With r2SCAN+rVV10//rev-vdW-DF2, we obtain for the reaction Rh(EtCp)(chd)* + O* → Rh(EtCp)* + cyclo[CH(O)CH2CH2CHCHCH]* on Rh(111) (chd: 1,3-cyclohexadiene) (remark: the same calculation in rev-vdW-DF2 missed its lab check; the path may rise further; only an estimate, as no saddle converged; the slab's lower magnetic state isn't used) an activation barrier from reactants adsorbed at infinite separation of 0.80 eV.
With RPBE//rev-vdW-DF2, we obtain for the elementary step CH₂C(O)CHNCH₂O* + O* → CH₂C(O)CHNCHO* + OH* on Cu(111) an activation barrier from reactants adsorbed at infinite separation of 0.88 eV.
With rev-vdW-DF2, we obtain for the elementary step CH₃C(C)C(C)CH₂* + O* → CH₃C(C)C(C)CH* + OH* on Ru(10-11) (remark: this method missed its lab check) an activation barrier from reactants adsorbed at infinite separation of 1.81 eV.
Calculations on the reaction step from Al(CH₃)₃Cl* and MoCl₄* to Al(CH₃)₂Cl* and Mo(CH₃)Cl₄* on the Mo(321) facet with r2SCAN+rVV10//rev-vdW-DF2 (remark: the same calculation in rev-vdW-DF2 missed its lab check; the barrier may be far too high, as the path may not begin at the reactant's lowest pose; only an estimate, as no saddle converged; further bonds break past the saddle) yield an activation barrier from reactants adsorbed at infinite separation of 1.46 eV.
With r2SCAN+rVV10//rev-vdW-DF2, we obtain for the reaction Ir(MeCp)(cod)* + O* → Ir(cod)* + cyclo[C(CH3)(O)CHCHCHCH]* on Ir(211) precovered with 7.7 O per nm² (1.82 nm² cell, cod: 1,5-cyclooctadiene) (remark: the same calculation in rev-vdW-DF2 missed its lab check on clean surfaces' barriers; an adsorbed state may be short-lived; the path may rise further; the barrier may be too low, as DFT didn't follow the whole path; only an estimate, as no saddle converged) an activation barrier from reactants adsorbed at infinite separation of 1.90 eV.
With r2SCAN+rVV10//rev-vdW-DF2, we obtain for the elementary step C₂H₄* + O* → CH₂CH* + OH* on W(110) (remark: the same calculation in rev-vdW-DF2 missed its lab check) an activation barrier from reactants adsorbed at infinite separation of 1.56 eV.
With optB88-vdW//rev-vdW-DF2, we obtain for the elementary step CHCHCHCHC* + O* → CHCCHCHC* + OH* on Ni(111) (remark: the same calculation in rev-vdW-DF2 missed its lab check; a much lower path may exist) an activation barrier from reactants adsorbed at infinite separation of 1.48 eV.
Calculations on the surface reaction H₂* + Br* → HBr* + H* on the Si-terminated TaSi₂(10-12) surface with RPBE//rev-vdW-DF2 (remark: a lower path, on which other bonds change too, may exist) yield an activation barrier from reactants adsorbed at infinite separation of 1.38 eV.